{"compound": "nickel segregated at the Rh(111)∥TiN(001) coincidence interface", "system": "solute coverage 1 atom per 1.00 nm², 16:11 coincidence cell, 4.3° rotation, TiN strained 2.4% and -0.8%", "method": "RPBE", "remark": "the same calculation in r2SCAN missed its lab check; an idealized interface, with no sites tried inside the TiN", "ΔW_sep per solute atom (Rice-Wang), solute on the Rh fracture surface, negative for embrittlement [eV]": 0.08}
{"compound": "zinc at the coincidence-lattice interface of molybdenum (110) with the titanium-terminated (111) face of TiN", "system": "solute coverage 1 atom per 0.98 nm², 14:13 coincidence cell, 0.8° rotation, TiN strained 0.2% and -2.7%", "method": "RPBE", "remark": "the same calculation in r2SCAN missed its lab check; an idealized interface, with no sites tried inside the TiN", "Rice-Wang ΔW_sep per solute, solute retained on the cleaved TiN surface (< 0 embrittling) [eV]": -0.62}
{"compound": "Cl substituted for Sc at the metastable coincidence heterointerface between (111)-oriented Al₃Sc and N-terminated (000-1)-oriented wurtzite AlN", "system": "solute coverage 1 atom per 1.16 nm², 4:13 coincidence cell, 13.9° rotation, AlN strained 3.2% and 3.2%", "method": "DFT-r2SCAN", "remark": "this method missed its lab check; an idealized interface, with no sites tried inside the AlN; the clean interface may be only metastable; the conductor would break within itself first; the fracture surfaces are metastable", "Rice-Wang ΔW_sep per solute, solute retained on the cleaved Al₃Sc surface (< 0 embrittling) [eV]": -1.65, "change in work of separation per unit area, solute on the Al₃Sc fracture surface [J/m^2]": -0.23}
{"compound": "F occupying an interstitial site at the coincidence-site-lattice (CSL) interface of tetragonal MoSi₂(110) and WC-structured TaN(0001) with N termination", "system": "solute coverage 1 atom per 0.71 nm², 4:9 coincidence cell, 0.1° rotation, TaN strained 2.8% and 2.5%", "method": "RPBE", "remark": "the same calculation in r2SCAN missed its lab check; an idealized interface, with no sites tried inside the TaN; the fracture surfaces are metastable", "Rice-Wang ΔW_sep per solute, solute retained on the cleaved TaN surface (< 0 embrittling) [eV]": -3.33}
{"compound": "Bi at the Σ3 (110) twist grain boundary in bcc Mo", "system": "one solute atom per 0.84 nm²", "method": "DFT-r2SCAN", "remark": "only its sign was checked against measurements", "Rice-Wang change in cleavage work per impurity atom (negative when embrittling), impurity at its minimum-energy site on either cleaved surface [eV]": -3.83, "solute-induced change in work of separation, with the solute at its most stable site on either fracture surface [J/m^2]": -0.73}
{"compound": "interstitial C at the coincidence interface of C54 TiSi2(001) with N-terminated wurtzite AlN(000-1)", "system": "one solute atom per 0.79 nm², matched at 4:9 surface cells, rotated by 0.1°, AlN strained by 2.5% and 1.9%, with a the shortest axis and c the longest", "method": "RPBE", "remark": "the same calculation in r2SCAN missed its lab check; an idealized interface, with no sites tried inside the AlN; the fracture surfaces are metastable; the conductor would break within itself first", "Rice-Wang ΔW_sep per solute, solute retained on the cleaved TiSi₂ surface (< 0 embrittling) [eV]": -0.17}
{"compound": "substitutional C on a Si site at the C54 TiSi₂(001)/bilayer graphene coincidence interface", "system": "one solute atom every 0.59 nm², surface cells coinciding 1:4, rotation angle 0.1°, graphene strained -2.8%/-3.4%, a-shortest, c-longest axis setting", "method": "rev-vdW-DF2", "remark": "the same calculation in r2SCAN missed its lab check; an idealized interface, with no sites tried inside the graphene; the fracture surfaces are metastable", "Rice-Wang ΔW_sep per solute, solute retained on the cleaved TiSi₂ surface (< 0 embrittling) [eV]": -0.60}
{"compound": "C substituting for Si at the coincidence interface of C54 TiSi₂(001) with N-terminated TiN(111)", "system": "1 solute atom/1.38 nm², supercell matching 7:19 surface cells, rotation θ = 4.2°, ε(TiN) = -3.1%, -3.6%, with a < b < c", "method": "DFT-PBEsol", "remark": "the same calculation in r2SCAN missed its lab check; an idealized interface, with no sites tried inside the TiN; the conductor would break within itself first; the fracture surfaces are metastable", "Rice-Wang ΔW_sep per solute, solute retained on the cleaved TiSi₂ surface (< 0 embrittling) [eV]": -0.87}
{"compound": "interfacial Zr in the Rh(111)/Si₃N₄(0001) coincidence interface (beta polymorph of Si₃N₄)", "system": "solute coverage 1 atom per 1.56 nm², 25:3 coincidence cell, 30° rotation, Si₃N₄ strained 2% and 2%", "method": "DFT-r2SCAN", "remark": "this method missed its lab check; an idealized interface, with no sites tried inside the Si3N4; the host has moments that may be an artifact; the fracture surfaces are metastable", "ΔW_sep per solute atom (Rice-Wang), solute on the Rh fracture surface, negative for embrittlement [eV]": 0.70, "change in work of separation per area for cleavage that leaves the solute on rhodium [J/m^2]": 0.07}
{"compound": "Ag_Al at the Σ5 (310)[001] STGB of CsCl-type RhAl", "system": "1 solute atom per 0.84 nm²", "method": "DFT-PBEsol", "remark": "not checked against measurements", "Rice-Wang change in cleavage work per impurity atom (negative when embrittling), impurity at its minimum-energy site on either cleaved surface [eV]": -0.21}
{"compound": "H at the coincidence interface of Cu(111) with two sheets of 2H-MoS2", "system": "solute coverage 1 atom per 1.04 nm², 19:12 coincidence cell, 6.6° rotation, MoS₂ strained -0.2% and -0.2%", "method": "RPBE+D4", "remark": "the same calculation in r2SCAN missed its lab check; an idealized interface, with no sites tried inside the MoS2; includes a transfer of charge that parted faces wouldn't have", "Rice-Wang ΔW_sep per solute, solute retained on the cleaved MoS₂ surface (< 0 embrittling) [eV]": 1.13}
{"compound": "titanium substituting for nickel at the Σ5 (310)[001] symmetric tilt grain boundary in fluorite NiSi₂", "system": "1 solute atom per 0.92 nm²", "method": "DFT-PBEsol", "remark": "not checked against measurements; may depend strongly on the coverage; the fracture surfaces are metastable; the cut leaves faces that lie above the crystal's plain ones", "Rice-Wang change in cleavage work per impurity atom (negative when embrittling), impurity at its minimum-energy site on either cleaved surface [eV]": -0.14}
{"compound": "Br at the Cu(111)/Ru(0001) coincidence interface", "system": "1 solute per 0.72 nm², 13:12 surface unit cell match, twist angle 16.1°, Ru strain -2.7% and -2.7%", "method": "DFT-r2SCAN", "remark": "this method missed its lab check; an idealized interface, with no sites tried inside the Ru; the conductor would break within itself first", "ΔW_sep per solute atom (Rice-Wang), solute on the Ru fracture surface, negative for embrittlement [eV]": -4.06, "change in work of separation per area for cleavage that leaves the solute on ruthenium [J/m^2]": -0.90}
{"compound": "Zr substituting for Si at the coincidence interface of Si-terminated CoSi2(111) with Ta-terminated WC-type TaN(0001)", "system": "one solute atom per 0.86 nm², matched at 7:12 surface cells, rotated by 10.9°, TaN strained by -2.2% and -2.2%", "method": "RPBE", "remark": "the same calculation in r2SCAN missed its lab check; an idealized interface, with no sites tried inside the TaN; the conductor would break within itself first", "Rice-Wang ΔW_sep per solute, solute retained on the cleaved CoSi₂ surface (< 0 embrittling) [eV]": 0.76}
{"compound": "Mo at the Rh(111)/bilayer graphene coincidence interface", "system": "solute density one per 0.81 nm², 13:16 coincidence cell, 13.9° rotation, graphene strained by -1.6% and -1.6%", "method": "r2SCAN+rVV10", "remark": "the same calculation in r2SCAN missed its lab check; an idealized interface, with no sites tried inside the graphene; the host has moments that may be an artifact", "strengthening/embrittling energy per solute atom in the Rice-Wang model (solute on the cleaved graphene face, embrittling when negative) [eV]": 7.10, "ΔW_sep (per unit area, solute on graphene fracture surface) [J/m^2]": 1.41}
{"compound": "Ge solute atom at the Σ3 (112) symmetric tilt grain boundary about [1-10] in fcc Ir", "system": "1 solute atom per 0.72 nm²", "method": "RPBE", "remark": "only its sign in r2SCAN was checked against measurements", "Δ(2γ_int) per solute atom in the Rice-Wang model, solute in the as-cleaved position (negative = embrittling) [eV]": -1.54}
{"compound": "sulfur at the coincidence-lattice interface of ruthenium (0001) with the nitrogen-terminated (111) face of TiN", "system": "solute coverage 1 atom per 1.01 nm², 16:13 coincidence cell, 13.9° rotation, TiN strained 0.3% and 0.3%", "method": "RPBE", "remark": "the same calculation in r2SCAN missed its lab check; an idealized interface, with no sites tried inside the TiN", "ΔW_sep per solute atom (Rice-Wang), solute on the Ru fracture surface, negative for embrittlement [eV]": -2.67}
{"compound": "interfacial In in the Mo(110)/Si₃N₄(0001) coincidence interface (beta polymorph of Si₃N₄)", "system": "solute coverage 1 atom per 1.05 nm², 15:2 coincidence cell, 19.5° rotation, Si₃N₄ strained 3.6% and 1.5%", "method": "DFT-PBEsol", "remark": "the same calculation in r2SCAN missed its lab check; an idealized interface, with no sites tried inside the Si3N4; the fracture surfaces are metastable; the parted face has a broken bond, near which the guest sits; includes a transfer of charge that parted faces wouldn't have", "Rice-Wang ΔW_sep per solute, solute retained on the cleaved Si₃N₄ surface (< 0 embrittling) [eV]": -1.39}
{"compound": "In at the (10-13)[1-210] symmetric tilt grain boundary of hcp Ru", "system": "1 solute atom per 0.67 nm²", "method": "RPBE", "remark": "only its sign in r2SCAN was checked against measurements", "Rice-Wang change in cleavage work per impurity atom (negative when embrittling), impurity at its minimum-energy site on either cleaved surface [eV]": -1.84}
{"compound": "Sn at the Mo(110)/N-terminated wurtzite AlN(000-1) coincidence interface", "system": "solute coverage 1 atom per 0.84 nm², 6:5 coincidence cell, 19.5° rotation, AlN strained 1.4% and -0.6%", "method": "DFT-PBEsol", "remark": "the same calculation in r2SCAN missed its lab check; an idealized interface, with no sites tried inside the AlN", "ΔW_sep per solute atom (Rice-Wang), solute on the Mo fracture surface, negative for embrittlement [eV]": -2.17}
{"compound": "Mn substituting for Al at the NiAl(110)/Si-terminated 3C-SiC(111) coincidence interface", "system": "solute coverage 1 atom per 1.16 nm², 10:14 coincidence cell, 10.9° rotation, SiC strained 1.4% and -0.6%", "method": "DFT-r2SCAN", "remark": "this method missed its lab check; an idealized interface, with no sites tried inside the SiC; may not be fully relaxed", "Rice-Wang ΔW_sep per solute, solute retained on the cleaved NiAl surface (< 0 embrittling) [eV]": 0.24, "change in work of separation per unit area, solute on the NiAl fracture surface [J/m^2]": 0.03}
{"compound": "In at the Cu Σ11 (332) symmetric tilt GB with [1-10] tilt axis (fcc)", "system": "1 solute atom per 1.20 nm²", "method": "RPBE", "remark": "only its sign in r2SCAN was checked against measurements", "Rice-Wang change in cleavage work per impurity atom (negative when embrittling), impurity at its minimum-energy site on either cleaved surface [eV]": -0.51}
{"compound": "Mn substituting for Al at the IrAl(110)/Ta-terminated WC-type TaN(0001) coincidence interface", "system": "solute coverage 1 atom per 1.14 nm², 9:16 coincidence cell, 5.9° rotation, TaN strained -0.4% and -4.2%", "method": "DFT-PBEsol", "remark": "the same calculation in r2SCAN missed its lab check; an idealized interface, with no sites tried inside the TaN; the conductor would break within itself first", "Rice-Wang ΔW_sep per solute, solute retained on the cleaved IrAl surface (< 0 embrittling) [eV]": 0.63}
{"compound": "W_Ni at the Σ5 (210)[001] STGB of CsCl-type NiAl", "system": "1 solute atom per 0.73 nm²", "method": "DFT-PBEsol", "remark": "not checked against measurements", "Rice-Wang change in cleavage work per impurity atom (negative when embrittling), impurity at its minimum-energy site on either cleaved surface [eV]": -0.23}